We ran r2SCAN on H interstitial in amorphous In-Ga-Zn-O (In:Ga:Zn = 10:1:1) (mean over sites) (remark: a learned potential made the glass; not checked against measurements; leaves out levels buried in the valence band, so may be too shallow; some of its traps are shallow in r2SCAN, and may ionise in a larger cell) and found that its filled Kohn-Sham defect level relative to the conduction band minimum (charge -1, as a hydroxyl beside two trapped electrons) is -0.08 eV.
When V_O filled by one H in low-density amorphous InGaZnO4 (mass density 5.24 g/cm³) (mean over sites) is calculated with DD-PBE0 (remark: a learned potential made the glass; not checked against measurements; leaves out levels buried in the valence band, so may be too shallow; some of its traps are shallow in r2SCAN, and may ionise in a larger cell), the occupied Kohn–Sham defect level relative to the CBM, q = -1 is -2.07 eV.
We ran DD-PBE0 on an O vacancy holding one H in amorphous In-Zn oxide (In:Zn = 5:1) (mean over sites) (remark: a learned potential made the glass; not checked against measurements; leaves out levels buried in the valence band, so may be too shallow; some of its traps are shallow in r2SCAN, and may ionise in a larger cell) and found that its occupied Kohn–Sham defect level relative to the CBM, q = -1 is -1.11 eV.
When an O vacancy in amorphous In-Ga-Zn oxide (In:Ga:Zn = 4:2:3) (mean over sites) is calculated with HISS (remark: a learned potential made the glass; leaves out levels buried in the valence band, so may be too shallow; some of its traps are shallow in r2SCAN, and may ionise in a larger cell), the occupied Kohn–Sham defect level relative to the CBM, q = 0 is -1.55 eV.
We ran HSE06 on an O vacancy holding one H in amorphous Ga2O3 (mean over sites) (remark: a learned potential made the glass; not checked against measurements; leaves out levels buried in the valence band, so may be too shallow) and found that its occupied Kohn–Sham defect level relative to the CBM, q = -1 is -1.99 eV.
When substitutional hydrogen on an oxygen site, H_O, in amorphous indium gallium zinc oxide (In:Ga:Zn = 5:1:6) (mean over 3 sites with 1 In + 1 Ga + 1 Zn around the site) is calculated with HSE06 (remark: a learned potential made the glass; not checked against measurements; leaves out levels buried in the valence band; some of its traps are shallow in r2SCAN, and may ionise in a larger cell), the occupied Kohn–Sham defect level relative to the CBM, q = -1 is -0.59 eV.
When oxygen vacancy (V_O) in amorphous indium gallium zinc oxide with In:Ga:Zn = 2:1:3 (mean over sites) is calculated with DD-PBE0 (remark: a learned potential made the glass; may be too deep; leaves out levels buried in the valence band, so may be too shallow; some of its traps are shallow in r2SCAN, and may ionise in a larger cell), the occupied Kohn–Sham defect level relative to the CBM, q = 0 is -1.75 eV.